DFT results

PET-MAD-S 1.6 (machine-learned potential) run on TiSnS2Te2 (space group P3m1), substitutional P on the S site (next to 3 Sn), 1/8 substitution (remark: doubtful: it includes the strain energy of another functional's geometry) finished: ΔE_sub = 1.24 eV
GGA-PBE run on alpha-cristobalite silica (001) (space group P41212), 7.1 Å thick finished: E_vac − E_CBM = 4.51 eV [experimental value: SiO2 (amorphous): electron affinity = 0.9 eV (300 K, approximate)]
GGA-PBE run on Li-Rh-Al compound LiRhAl2 (space group Fm-3m), neutral Al-on-Rh antisite defect, relative to the pure elements, supercell of 32 atoms (remark: doubtful: it includes the strain energy of another functional's geometry) finished: defect formation enthalpy ΔHf = 2.17 eV
PET-OMAD-S+D3(BJ) (machine-learned potential) run on ordered Sb2Se1.5Te1.5 (space group C2/m) finished: lowest ω_opt(Γ) (< 0 if imaginary) = 39.55 1/cm
rVV10 run on tungsten ditelluride (space group R3m), ultrathin sheet, 4 layers thick finished: average distance from each atom to its closest neighbor = 2.768 angstrom, thickness between the outermost atoms = 25.13 angstrom, average interlayer spacing = 7.159 angstrom
rSCAN run on ordered Cd0.5Hg0.5S, slab model of the (11-20) surface, thickness ~8 Å, Te replacing the outermost S atoms finished: calculated smallest direct gap = 1.750 eV
GGA-PBEsol run on ZrMoN2 (zirconium molybdenum nitride) (space group P-6m2) (remark: without LO-TO splitting) finished: highest Γ-point phonon frequency = 572 1/cm
r²SCAN run on WO3 (space group Pm-3m), neutral W vacancy, 32-atom cell finished: total spin magnetic moment of the cell = 6 Bohr magnetons, highest spin moment of any atom = 0.771 Bohr magnetons